Computed values

carbon in Fd-3m, #227, Sc substituting for C at an intrinsic stacking fault (ISF) on (111), charge state -1, relative to its bulk site by PBEsol on rescaled r2SCAN geometries (VASP) (remark: not checked against measurements) -> site energy at 0.3 Å from the fault center (hexagonal stacking) -0.937 eV, site energy at 1.8 Å from the fault center (hexagonal stacking) 0.044 eV
InGaZnO4 (R3m) with [Zr_Ga] = 4.9×10²⁰ cm⁻³ (4% of all Ga sites), Ga and Zn on separate crystal planes, periodically arranged neutral dopants, cell fixed to the undoped r2SCAN one, spin-orbit interaction omitted by r2SCAN meta-GGA (remark: the same calculation in HSE06 missed its lab check) -> calculated ΔE_g (undoped host, same electron density, jellium background) -0.001 eV, upward shift of the absorption onset energy (pristine host, same electron density, uniform neutralising background) 0.795 eV, optical effective mass for the same electron doping modelled by a uniform neutralising background instead of dopants 0.354 m0, unscreened plasma energy E_p of the undoped host with an equal conduction-electron density on a uniform positive background 1.38 eV